DFT results

Formula & Symmetry & Case & Method & Remark & Result \\
\hline
GaY$_{3}$Zn$_{2}$(110) & P4/mmm & 5.0 Å film & WC & - & work function 2.8 eV \\
C$_{2}$Hf$_{4}$N$_{3}$Zr(110) & I4mm & 6.8 Å film & DFT-PBEsol & - & work function 2.8 eV \\
CuSb$_{2}$Zr$_{6}$ & P-62m & point defect $\mathrm{In_{Sb}}$, 16.7% In & HSE03 & - & D(E) averaged from about 0.4 eV below to about 0.4 eV above E$_{F}$ 0.717 states/eV per atom \\
O$_{8}$Ti$_{2}$VW(100) & Cmmm & 9.8 Å film & optPBE-vdW & not the ground state & total magnetic moment per atom 0.2 μB/atom \\
Rb3KAg2P2 & Pm & Hg substituting for Ag, 1 in 8 & DFT (LDA) & doubtful: it includes the strain energy of another functional's geometry & energy of substitution 0.5 eV \\
F$_{6}$MnNaRb$_{2}$(100) & I4/mmm & 11.7 Å film & LDA+U & - & max. atomic spin moment m$_{s}$ 3.713 μB \\
NiP$_{2}$Y(100) & I-4m2 & 3.8 Å film & r²SCAN+rVV10 & - & computed electronic band gap 0.0 eV \\
Hg$_{4}$Se$_{3}$Te$_{3}$Zn$_{2}$ & Pm & point defect $\mathrm{As_{Se}}$ (site 1 of 3), 1 in 6 & DFT-HSE06 & doubtful: it includes the strain energy of another functional's geometry & energy of substitution 1.4 eV \\
HfNZr & P3m1 & - & DFT-r2SCAN & - & D(E) averaged from about 0.2 eV below to about 0.2 eV above E$_{F}$ 0.794 states/eV per atom; average Fermi velocity 2.991 10⁵ m/s \\
Cu$_{2}$IrNi(110) & P4mm & 9.2 Å film & DFT-HSE06 & doubtful: it includes the strain energy of another functional's geometry & surface energy per unit area 2.1 J/m² \\
Ca$_{4}$InPd(010) & C2/c & 13.8 Å film & DFT-PBEsol & - & surface energy per unit area 0.6 J/m² \\
orthorhombic barium titanate & - & point defect $\mathrm{Y_{Ba}}$, 1 in 8 & WC & doubtful: it includes the strain energy of another functional's geometry & energy of substitution -0.4 eV \\
CdSb$_{5}$Si$_{2}$Ti$_{4}$ & Amm2 & middle pair & DFT (LDA) & - & D(E) averaged from about 0.4 eV below to about 0.4 eV above E$_{F}$ 0.589 states/eV per atom \\
InPd$_{2}$U$_{2}$(100) & P4/mbm & 11.2 Å film & SOGGA & - & D(E) averaged from about 0.2 eV below to about 0.2 eV above E$_{F}$ 2.820 states/eV per atom; spin polarization around the Fermi energy 73.13 %; max. atomic spin moment m$_{s}$ 2.572 μB \\
AlAu(0001) & P6$_{3}$/mcm & 7.1 Å film & optB88-vdW & - & work function 4.8 eV \\
Ge$_{2}$SSe$_{3}$Y$_{6}$ & P-1 & point defect $\mathrm{Va_{Ge}}^{×}$, 36-atom cell, from the pure elements & DFT-HSE06 & doubtful: it includes the strain energy of another functional's geometry & formation enthalpy 2.9 eV \\
Rh5Pt & P4/mmm & (110) surface, 5.7 Å film & MS0 & doubtful: it includes the strain energy of another functional's geometry & surface energy per unit area 2.7 J/m² \\
Ni$_{4}$PtSc$_{5}$ & P4/mmm & point defect $\mathrm{Pt_{Sc}}^{×}$ (site 2 of 3), 40-atom cell & DFT-r2SCAN & - & D(E) averaged from about 0.4 eV below to about 0.4 eV above E$_{F}$ 0.612 states/eV per atom \\
Mg$_{6}$Se$_{5}$Te & C2/m & - & vdW-DF-cx & doubtful: it includes the strain energy of another functional's geometry & heat of formation -1.2 eV atom⁻¹ \\
Pd3NiCu2 & P4/mmm & (110) surface, 8.3 Å film & DFT-HSE06 & doubtful & work function 4.7 eV \\
In3Ga2Te5 & I4/mmm & (110) surface, 6.1 Å film & DFT-PBEsol & - & surface energy per unit area 0.2 J/m² \\
BaBiFS$_{2}$(100) & P4/nmm & 10.5 Å film & DFT-HSE06 & - & VBM depth below vacuum 4.7 eV \\
GaNiV(11-20) & P-6m2 & 10.1 Å film & DFT-r2SCAN & - & work function 4.8 eV \\
Cu$_{3}$ScY$_{2}$(101) & P4/mmm & 12.7 Å film & DFT-r2SCAN & - & work function 3.3 eV \\
Ir$_{2}$La$_{5}$(001) & C2/c & 3.6 Å film & optB88-vdW & - & work function 1.8 eV \\
Hf$_{4}$S$_{10}$Ti & P-3m1 & point defect $\mathrm{S_{i}}^{×}$, 45-atom cell, from the pure elements & rVV10 & - & formation enthalpy 1.4 eV \\
As$_{4}$Ga$_{4}$InN(010) & Cm & 7.8 Å film & r²SCAN+D3(BJ)-ATM & - & surface energy per unit area 0.6 J/m² \\
AlAsGaSb(010) & Pmc2$_{1}$ & 14.4 Å film & TASK & - & VBM depth below vacuum 4.8 eV \\
Ta3WIr4 & Pmmm & Pt substituting for Ir (next to 4 Ir, 6 Ta and 2 W), 1 in 16 & DFT-r2SCAN & - & energy of substitution -0.2 eV \\
BeHg$_{5}$Te$_{6}$ & Cm & point defect $\mathrm{Au_{Hg}}$ (site 1 of 3), 1 in 15 & SOGGA & - & energy of substitution 0.6 eV \\
B$_{2}$BaIr$_{2}$(101) & I4/mmm & 7.4 Å film & DFT-PBEsol & - & D(E) averaged from about 0.2 eV below to about 0.2 eV above E$_{F}$ 0.462 states/eV per atom \\
AuBa$_{2}$(100) & I4/mcm & 11.8 Å film & DFT-r2SCAN & - & average nearest-neighbor distance ⟨d$_{NN}$⟩ 3.239 Å; slab thickness d between the centres of the outermost atoms 11.06 Å; minimum interatomic distance 3.207 Å \\